DFT results

hydroxylated α-Al2O3(0001) slab carrying 15.3 bridging OH groups per square nanometer of surface, surface Al atom (bonded to 5 O, and to F of the adsorbate; 1.3 Å below the adsorbate-free surface's top heavy atom; one of 2 alike) beside reacted SnF4 (split into F3HOSn (with OH from the slab, on O) and F (on Al)), coverage = 0.73/nm2 by r2SCAN ΔSCF on r2SCAN+rVV10 geometries (remark: its lab check passed, but had no case like this; other products may be lower) => Al 2p3/2 CLS relative to the substrate component 0.43 eV, initial-state term of ΔEB(Al 2p3/2) relative to the substrate line 0.19 eV, relaxation contribution to the Al 2p3/2 chemical shift with respect to the substrate peak 0.24 eV